Simulation summary

Formula  Case  Theory  Remark  Result
amorphous In-Ga-Zn oxide (In:Ga:Zn = 3:1:1)  Zn atom (bonded to 4 O at 1.93 to 2.06 Å), defect-free, quenched sample 2  LAK on r2SCAN geometries  such values missed their lab check; a learned potential made the glass  zinc-67 quadrupolar coupling C_Q 22.4 MHz
InGaZnO₄ quenched into the amorphous state at 3 K ps⁻¹  O atom (bonded to 1 Ga and 2 Zn; 3.74 Å from the defect) at interstitial H (charge +1; as a hydroxyl; nearest metals Ga at 2.5 Å, Zn at 2.7 Å, Zn at 2.7 Å, In at 2.8 Å and Zn at 2.8 Å)  r²SCAN  such values missed their lab check; a learned potential made the glass  ¹⁷O quadrupole coupling constant (C_Q) 3.75 MHz; EFG tensor asymmetry 0.31
amorphous In-Zn oxide (In:Zn = 1:1)  O atom (bonded to 2 In and 2 Zn; 3.93 Å from the defect) at interstitial H (charge +1; as a hydroxyl; nearest metals In at 2.5 Å, In at 2.6 Å, In at 2.9 Å, In at 3.2 Å and Zn at 3.2 Å)  HSE06 on r2SCAN geometries  such values missed their lab check; a learned potential made the glass; includes a lasting rearrangement of the glass; the sign means little, as η is near 1  ¹⁷O quadrupole coupling constant (C_Q) -1.60 MHz
otherwise H-passivated 4H-SiC(0001) surface with bilayer-high steps  reaction BH3(g) → BH2* + H* (dissociative adsorption) at two neighbouring atoms of a step's edge (bare C and bare C), surface cell area 2.62 nm²  HSE06-D3(BJ)//r2SCAN+rVV10  not checked against measurements  binding energy before reaction (negative if bound) -0.93 eV; reaction energy relative to the separated reactants -4.66 eV
gaseous PdCp(NH2)⁻  rearranged, anion of: amido(cyclopentadienyl)palladium  ωB97M-V//ωB97X-D3(BJ)  -  ground state multiplicity M 2
RuAl (CsCl-type) Σ7(321)[1̄11] STGB with Si substituted for Ru  with 3.0 solute atoms per square nanometre  r²SCAN  the solute changed the boundary's structure  minimum Si-Ru internuclear distance 2.26 Å; minimum Si-Al internuclear distance 2.55 Å; silicon solute charge by Bader partitioning 0.30 e; grain boundary expansion relative to the clean boundary, measured along the boundary normal -0.04 Å
B in place of one Ta atom 1.2 Å below the Si-terminated TaSi2(10-12) surface  B relaxes off the site  rev-vdW-DF2  this method missed its lab check on pure metals; metastable, as the impurity lies over 1 eV lower away from the site; reference state: metastable, as the impurity lies lower away from the site  seg. energy (ref. like site at depth 4.2 Å, negative favors this site) -1.33 eV
the reaction CH3C(O)CHCHCHC* + O* → CH3C(O)CHCCHC* + OH* on Ru(0001)  -  rev-vdW-DF2  not checked against measurements  reaction energy with each species adsorbed separately 0.47 eV